Simulation summary

According to HISS, a CaYSeS(112̄0) slab (R3m, No. 160) (film thickness 9.9 Å) has a vacuum work function of 2.34 eV.
At the DFT (PBEsol) level, a MgPdAu₆(100) slab (I4/mmm, No. 139) (film thickness 8.0 Å) shows a vacuum work function of 4.82 eV.
At the r2SCAN+rVV10 level, a NiAu₂Zn(110) slab (P4mm, No. 99) (film thickness 4.0 Å) shows a vacuum work function of 4.94 eV.
At the DFT (PBEsol) level, a Ca₂YGa₆(101̄0) slab (P6/mmm, No. 191) (film thickness 12.7 Å) shows a vacuum work function of 4.07 eV.
At the DFT (PBEsol) level, a TiAuCuIn(110) slab (F4̄3m, No. 216) (film thickness 4.5 Å) shows a vacuum work function of 4.37 eV.
At the DFT (r2SCAN) level, a two-dimensional (2D) nanosheet of TaPtSe₅ (Cmcm, No. 63) (1L) (remark: doubtful) shows a vacuum work function of 5.61 eV.
At the N12 level, a Ta₈Co(110) slab (I4/mmm, No. 139) (film thickness 6.8 Å) shows a vacuum work function of 4.57 eV.
According to DFT (r2SCAN), a TiBiSe₂(112̄0) slab (P6̄m2, No. 187) (film thickness 7.0 Å) has a vacuum work function of 4.33 eV.
At the DFT (PBEsol) level, the (100) surface of YCu4Zn2 (I4/mmm) (6.4 Å film) shows a vacuum work function of 4.27 eV.
At the hybrid DFT (HSE06) level, the (110) surface of Co2PtCu2 (Immm) (4.2 Å film) (remark: doubtful: the cells may be in different spin or electronic states, so their differences needn't come from the stated change) shows a vacuum work function of 4.83 eV.
According to vdW-DF2, a two-dimensional (2D) nanosheet of TiNiSnS₃ (P2₁/m, No. 11) (3L) has a vacuum work function of 4.17 eV.
According to hybrid DFT (HSE06), a Hf₃ZnGa₃(100) slab (C2/m, No. 12) (film thickness 9.5 Å) has a vacuum work function of 3.99 eV.
At the DFT (PBEsol) level, the (100) surface of YZrAs (P4/nmm) (4.1 Å film) shows a vacuum work function of 3.28 eV.
At the HSE06+D3(BJ) level, a sheet of SbP (P-1) (2 layers) (remark: doubtful) shows a vacuum work function of 4.52 eV.
According to DFT (PBEsol), a La₂Sb(100) slab (I4/mmm, No. 139) (film thickness 4.6 Å) has a vacuum work function of 2.75 eV.
At the r2SCAN+rVV10 level, a La₆GeTe₅(010) slab (C2/m, No. 12) (film thickness 13.5 Å) shows a vacuum work function of 2.85 eV.